{"formula": "thermal ALD of W on W(110) from WOF4, then CH3CH2I, then H2", "case": "doses: 10 Pa for 2 s then 100 Pa for 10 s then 100 Pa for 10 s, with 5 s purges", "xc": "a mean-field microkinetic model on rev-vdW-DF2 (worse than guessing on published processes)", "remark": "this model missed its lab check; saturation is unsure, as dense layers rebuild the surface; no growth of W, with solid WC favoured; that may be false, as this functional puts deposition too far uphill", "net W deposition per ALD cycle at 100 °C [atoms/nm²]": 0.00, "net W deposition per ALD cycle at 200 °C [atoms/nm²]": 0.00, "net W deposition per ALD cycle at 300 °C [atoms/nm²]": 0.00, "net W deposition per ALD cycle at 400 °C [atoms/nm²]": 0.00}